Q: What does r2SCAN+rVV10 give for Ga2InSb3 (space group No. 9)?
A: The Pugh ratio (K/G) is 1.75, the longitudinal wave velocity is 4.04 km/s, the transverse sound velocity is 2.30 km/s, the average sound velocity is 2.56 km/s, the Debye temperature is 244 K and the minimum lattice thermal conductivity κ_min is 0.49 W/(m K).

Q: What does r2SCAN+U give for FeMgBa2O6 (space group No. 225) (remark: metallic, and in good metals electrons carry most of the heat)?
A: The Pugh ratio (K/G) is 1.82, the longitudinal wave velocity is 6.08 km/s, the transverse sound velocity is 3.43 km/s, the average sound velocity is 3.81 km/s, the Debye temperature is 487 K and the minimum lattice thermal conductivity κ_min is 1.3 W/(m K).

Task: estimate the r2SCAN+rVV10 result for C12H13O9Rb (space group P-1).
Answer: Pugh ratio (K/G) 1.80, longitudinal wave velocity 4.56 km/s, transverse sound velocity 2.58 km/s, average sound velocity 2.87 km/s, Debye temperature 409 K and minimum lattice thermal conductivity κ_min 1.2 W/(m K)

Q: What does r2SCAN meta-GGA give for OsSi2 (space group No. 64)?
A: The Pugh ratio (K/G) is 1.64, the longitudinal wave velocity is 6.44 km/s, the transverse sound velocity is 3.74 km/s, the average sound velocity is 4.15 km/s, the Debye temperature is 511 K and the minimum lattice thermal conductivity κ_min is 1.3 W/(m K).

Q: What does r2SCAN meta-GGA give for BiZr2As (space group No. 194) (remark: metallic, and in good metals electrons carry most of the heat)?
A: The Pugh ratio (K/G) is 1.79, the longitudinal wave velocity is 4.72 km/s, the transverse sound velocity is 2.67 km/s, the average sound velocity is 2.97 km/s, the Debye temperature is 310 K and the minimum lattice thermal conductivity κ_min is 0.69 W/(m K).

Task: estimate the r2SCAN meta-GGA result for SnGaInLa (space group No. 47) (remark: metallic, and in good metals electrons carry most of the heat).
Answer: Pugh ratio (K/G) 1.85, longitudinal wave velocity 3.76 km/s, transverse sound velocity 2.11 km/s, average sound velocity 2.35 km/s, Debye temperature 237 K and minimum lattice thermal conductivity κ_min 0.51 W/(m K)

Q: What does r2SCAN meta-GGA give for Ga4Ni2Co (space group No. 139) (remark: metallic, and in good metals electrons carry most of the heat)?
A: The Pugh ratio (K/G) is 2.31, the longitudinal wave velocity is 5.38 km/s, the transverse sound velocity is 2.82 km/s, the average sound velocity is 3.15 km/s, the Debye temperature is 397 K and the minimum lattice thermal conductivity κ_min is 1.1 W/(m K).

Task: estimate the r2SCAN meta-GGA result for CrIr2Pd (space group R-3m) (remark: metallic, and in good metals electrons carry most of the heat).
Answer: Pugh ratio (K/G) 1.93, longitudinal wave velocity 5.17 km/s, transverse sound velocity 2.86 km/s, average sound velocity 3.19 km/s, Debye temperature 393 K and minimum lattice thermal conductivity κ_min 1.0 W/(m K)